DFT results

Task: estimate the r2SCAN ΔSCF on r2SCAN+rVV10 geometries result for a Si atom (in ClSi; bonded to Cl, and to 2 O of the surface) of reacted SiCl2 (split into ClSi (on Hf and O) and Cl (on Hf)) on hydroxylated monoclinic HfO2 (-111) facet with 2.3 terminal OH and 2.3 μ-OH groups per nm² (coverage 0.76 × 10¹⁴ cm⁻²) (remark: not checked against measurements; other products may be lower).
Answer: Si 2p3/2 CLS relative to Si coordinated to 2 Cl in an isolated SiCl2 molecule -2.57 eV, Si 2p3/2 XPS shift due to initial-state effects, relative to Si with 2 bonded Cl neighbors in SiCl2 vapor -0.89 eV and final-state component ΔE_final of the Si 2p3/2 shift from Si bonded to 2 Cl in SiCl2 gas -1.68 eV

Task: estimate the B2GP-PLYP-D3(BJ)//ωB97X-D3(BJ) result for the gas-phase electron-impact dissociative ionization AlCl2(OSiH3) + e⁻ → SiH3O⁺ (rearranged) + AlCl2 + 2e⁻ (remark: not checked against measurements).
Answer: thermochemical threshold Eth(0 K) 11.86 eV

Task: estimate the r2SCAN on r2SCAN+rVV10 geometries result for an O atom (in C5O5W; bonded to C; one of 3 alike) of reacted W(CO)6 (split into C5O5W (on Ru) and CO (on Ru)) on Ru(0001)-(2×2) with 0.25 ML of O in hcp sites (coverage 0.99 × 10¹⁴ cm⁻²) (remark: other products may be lower).
Answer: ground-state Bader charge of O -1.10 e, Bader charge of O with the core hole (hole charge included) -0.72 e, adsorbate Bader electron gain in the core-hole state (overstates charge transfer) 0.91 and peak-to-peak variation of the initial-state oxygen 1s shift among like atoms 0.24 eV

Task: estimate the r2SCAN meta-GGA result for an In atom (with a share of the trapped electrons; neighbours O at 2.15, 2.23, 2.24, 2.27 and 2.31 Å; nearest metal In at 2.79 Å; 1.99 Å from the defect) at an O vacancy (charge 0; the missing O was bonded to 3 In and 1 Ga; nearest metals In at 1.7 Å, In at 2.0 Å, Ga at 2.2 Å, In at 2.7 Å and Ga at 3.3 Å) in amorphous In-Ga mixed oxide with a molar In-to-Ga ratio of 2:1 (remark: not checked against measurements; a learned potential made the glass; includes a lasting rearrangement of the glass; with the core hole its sign may differ).
Answer: initial-state In 1s core-level binding energy shift relative to the In average in the defect-free film 0.51 eV and initial-state indium 1s core-electron binding energy minus that of the same atom without the defect 0.49 eV

Task: estimate the rev-vdW-DF2//r2SCAN+rVV10 result for the reaction O-H* + SiH3Cl → O-SiH2Cl* + H2 on a-Al2O3 (7.2 OH/nm²) (1.11 nm² surface unit cell) (remark: r2SCAN+rVV10 missed its lab check on barriers; a higher saddle may lie on the way; one patch of a glass that a learned potential made; other bonds change too; the slab has a lower form).
Answer: transition-state energy relative to the separated reactants 0.11 eV

Task: estimate the RPBE//rev-vdW-DF2 result for the reaction MoCp2* + H* → Mo(Cp)* + CpH* on Si-terminated Mo3Si(110) (remark: the saddle is only one stage's, and another may be higher; DFT didn't follow the whole path).
Answer: barrier height from the separately adsorbed reactants 0.34 eV

Task: estimate the HSE06 hybrid DFT result for tetragonal calcium gold silicide (CaAu2Si2) (I4/mmm) (r2SCAN-relaxed structure).
Answer: a-axis ρ₀λ figure of merit in the constant-mean-free-path approximation 16.3 ×10⁻¹⁶ Ω m², ρ₀λ product along c (constant mean free path approximation) 13.1 ×10⁻¹⁶ Ω m² and product of bulk resistivity and electron mean free path ρ0λ (constant λ, conductivity averaged over directions) 15.0 ×10⁻¹⁶ Ω m²

Q: What does HSE06 (partly with r2SCAN force constants) + T-matrix and Boltzmann transport give for Sb on Zn's site in wurtzite ZnO (P63mc) (charge +3, no free-carrier scattering, 1e20 defects/cm³) (remark: the same calculation in r2SCAN missed its lab check on dopants that give free carriers; the change in the bonds probably reaches beyond the atoms calculated)?
A: The ⟨τph-def⁻¹⟩ at 1.5 THz (mass difference only) is 0.90 ns⁻¹, the ⟨τph-def⁻¹⟩ at 2 THz (mass difference only) is 4.5 ns⁻¹, the ⟨τph-def⁻¹⟩ at 3 THz (mass difference only) is 31 ns⁻¹ and the ⟨τph-def⁻¹⟩ at 4 THz (mass difference only) is 20 ns⁻¹.

Q: What does HSE06 hybrid DFT give for phosphorus incorporated on the silicon sublattice in sinoite (disilicon dinitride oxide) (charge 0, spin 1/2, about C1 symmetry, nucleus: O with 1 Si at 1.65 Å and 1 P at 1.69 Å, 1.69 Å from the atom with the most spin) (remark: this charge is never the stable one)?
A: The isotropic hyperfine parameter a for ¹⁷O is -130 MHz, the A_dip(¹⁷O) (A∥ = A_iso + 2A_dip) is -26.8 MHz, the e²qQ/h for ¹⁷O is -5.96 MHz, the asymmetry parameter η is 0.71, the local spin population from Voronoi analysis is 0.169 electrons and the PAW-sphere s spin population of the atom is 0.014 electrons.

Task: estimate the RPBE-D3//r2SCAN+rVV10 result for OH adsorbed on H-terminated Si(100)-(2×1) with one H per dimer atom (associative (non-dissociative) adsorption at 0.85 nm⁻²) (remark: not checked against measurements; a bond of the surface opens).
Answer: Ead (negative values indicate attraction to the surface) -2.42 eV

Task: estimate the ωB97M-V//ωB97X-D3(BJ) result for gaseous Co(acac)3 (name: tris(acetylacetonato)cobalt).
Answer: contribution of carbon 2p atomic orbitals to the molecular orbital that loses an electron on vertical ionization 56 %, contribution of oxygen 2p atomic orbitals to the molecular orbital that loses an electron on vertical ionization 38 % and rms radius of the hole orbital for vertical ionization 1.8 angstrom

Task: estimate the DD-RSH-CAM result for nickel incorporated on the boron sublattice in hexagonal boron nitride (remark: less sure for a partly filled d or f shell; a charge may not be stable; this method missed its lab check).
Answer: trap level Et − Ev (2+/+) 0.03 eV, trap depth Ec − Et (2+/+) 6.70 eV, trap level Et − Ev (-/2-) 6.65 eV and trap depth Ec − Et (-/2-) 0.08 eV

Task: estimate the scalar-relativistic r2SCAN result for a pair of neutral S and Ru atoms in vacuum (lowest-energy electronic solution found, vs. two non-interacting atoms) (remark: not checked against measurements).
Answer: pair interaction energy at an interatomic distance of 0.25 Å 7637.1 eV, pair interaction energy at an interatomic distance of 0.3 Å 5037.8 eV, pair interaction energy at an interatomic distance of 0.35 Å 3509.4 eV, pair interaction energy at an interatomic distance of 0.4 Å 2467.7 eV, pair interaction energy at an interatomic distance of 0.45 Å 1759.1 eV and pair interaction energy at an interatomic distance of 0.5 Å 1289.0 eV

Task: estimate the rev-vdW-DF2 result for an adatom of H on the S face on free-standing monolayer WSSe (Janus 2H) (remark: the same atoms are lower as another defect; such values missed their lab check).
Answer: trap level Et − Ev (+/0) 1.03 eV, trap depth Ec − Et (+/0) 0.71 eV, (+1/0) transition level referenced to vacuum -4.61 eV, trap level Et − Ev (0/-) 1.61 eV, trap depth Ec − Et (0/-) 0.13 eV and (0/-1) transition level referenced to vacuum -4.03 eV

Task: estimate the transition-state theory on r2SCAN+rVV10 result for the ligand transfer F* + Al(CH3)3 → CH3* + AlF(CH3)2, which hands CH3 to a top Si atom (originally bonded to 3 N and 1 F) on β-Si3N4(0001) surface terminated with 6.0 F and 6.0 NH per nm² (surface unit cell of 1.50 nm²) (remark: this method missed its lab check on barriers; a higher saddle may lie on the way).
Answer: common logarithm of the reaction frequency per free site in s⁻¹ at 150 °C, gas supplied at 1 Torr -11.7, common logarithm of the reaction frequency per free site in s⁻¹ at 250 °C, gas supplied at 1 Torr -9.8, common logarithm of the reaction frequency per free site in s⁻¹ at 350 °C, gas supplied at 1 Torr -8.5, log10 of the rate constant (s⁻¹) from the adsorbed state at 150 °C -6.7, log10 of the rate constant (s⁻¹) from the adsorbed state at 250 °C -3.3 and log10 of the rate constant (s⁻¹) from the adsorbed state at 350 °C -1.1

Q: What does PBEsol (partly with r2SCAN force constants) + T-matrix and Boltzmann transport give for gallium incorporated on the carbon sublattice in 4H-carborundum (4H, C(h) site, charge state +2, 3 unpaired electrons, free-carrier scattering neglected, directionally averaged) (remark: the same calculation in r2SCAN missed its lab check on dopants that give free carriers; the defect's scattering is probably a little low; leaves out scattering by the defect's spin or reorientation; rough, as it's largely extrapolated to long waves; from a small supercell, whose images affect the defect strongly)?
A: The lattice thermal conductivity at 300 K for a defect concentration of 1 × 10²¹ cm⁻³ is 55.0 W/mK.

Task: estimate the PBEsol on HSE06 geometries result for a zinc-on-indium antisite defect in monoclinic InGaZnO4 (indium gallium zinc oxide) (P2/m) (Ga and Zn ordered in rows, charge 0, spin 1/2, on the In site with 6 O at a mean 2.19 Å, about C2h symmetry, nucleus: In with 6 O at 2.16 to 2.23 Å, 2.18 Å from the atom with the most spin, mean of 4 alike) (remark: the isotropic part lacks core polarization).
Answer: isotropic part of the ¹¹⁵In hyperfine interaction -21.0 MHz and anisotropic ¹¹⁵In hyperfine interaction constant b (A∥ = a + 2b) -0.25 MHz

Task: estimate the PBE0-D3(BJ) result for gaseous WOF4(py) (py: pyridine).
Answer: central-atom-to-ligand W-O distance 1.678 angstrom, central-atom-to-ligand W-F distance 1.860 angstrom, central-atom-to-ligand W-N distance 2.401 angstrom, q_IAO of the central W 2.24 e and QTAIM charge on the central W 3.31 e

Q: What does ωB97M-V/SMD//B3LYP-D4 with 12 explicit outer waters give for aqueous C4H15N3²⁺ (singlet, protonated at amine N ×2; ligand, in any protonation state: diethylenetriamine)?
A: The average total IAO charge on the outer-sphere water molecules is 0.19 e.

Task: estimate the r2SCAN+rVV10 result for polar orthorhombic (space group No. 29) ZrO2 co-substituted with Al (3.12% of cation sites) and Sc (3.12% of cation sites) plus compensating O-site vacancies (1.56% of O sites) (relaxed lattice parameters and positions (zero stress), one Zr30AlScO63 SQS, no configurational averaging).
Answer: calculated density 5.876 g/cm^3 and effective polar optical phonon frequency 295 1/cm

Q: What does transition-state theory on rev-vdW-DF2//r2SCAN+rVV10 (no better than guessing on published processes) give for the initial uptake of MoOF4 with no inhibitor on wurtzite CoO(0001) with 5.7 bridging OH per nm² (a model of cobalt's native oxide) versus amorphous SiO2 with 4.1 OH per nm² (precursor partial pressure 10 Pa) (remark: this method missed its lab check on sticking probabilities; first steps on ideal surfaces, not a film's selectivity; one patch of a glass that a learned potential made; the slab has a lower form; this approach missed its lab check on selectivity; this method nearly closes the oxide's gap; uptake on oxidised Co may be too high)?
A: The decimal log of the ratio of uptake rates on oxidized Co and on SiO2 at 250 °C is 0.7 and the decimal log of the ratio of uptake rates on oxidized Co and on SiO2 at 400 °C is 1.5.

Q: What does r2SCAN meta-GGA give for an interstitial arsenic atom in diamond-cubic germanium (Fd-3m) (remark: the spin is unsure; a lower state may be missing)?
A: The number of unpaired electrons in the +1 charge state is 0.0, the number of unpaired electrons in the 0 charge state is 1, the number of unpaired electrons in the -1 charge state is 0.0 and the on-site magnetic moment of As in the 0 charge state, integrated over the PAW sphere is 0.21 Bohr magnetons.

Q: What does harmonic transition-state theory on rev-vdW-DF2 give for MoO2Cl2* dissociation to MoOCl2* + O* on NH/Mo(110) with 10.7 NH species/nm² (1.12 nm² surface supercell) (remark: this method missed its lab check on clean surfaces' barriers; the layer rearranges into a higher form than its reference, and a lower one may exist; may be too fast, as any rise to the separated fragments isn't counted)?
A: The log₁₀ of the forward rate constant kf (s⁻¹) at 200 °C is 2.9, the log₁₀ of the forward rate constant kf (s⁻¹) at 300 °C is 4.7, the log₁₀ of the forward rate constant kf (s⁻¹) at 400 °C is 6.0 and the log10 of the reactive sticking probability at 300 °C, assuming no blocking by the layer is 0.0.

Task: estimate the PBEsol ΔSCF on r2SCAN+rVV10 geometries result for a Si atom (in Cl4HOSi2; bonded to O, Cl and Si, and to O of the surface) of the adsorbed product of the step O-Si(SiCl3)Cl2* + H2O → O-Si(SiCl3)Cl(OH)* + HCl (earlier: Si2Cl6 binds at O-H and loses Cl as HCl; SiCl3 = trichlorosilyl) on a-SiO2 (4.1 OH/nm²) (coverage 0.69 × 10¹⁴ cm⁻²) (remark: its lab check passed, but had no case like this; one small patch, and a learned potential made the glass; the surface is metastable, as it has a lower form; the product may have lower forms).
Answer: Si 2p3/2 XPS binding energy referred to the vacuum level of the surface before adsorption and calibrated to a single measured peak 107.89 eV and EB(Si 2p3/2) − EB(substrate Si 2p3/2) -0.70 eV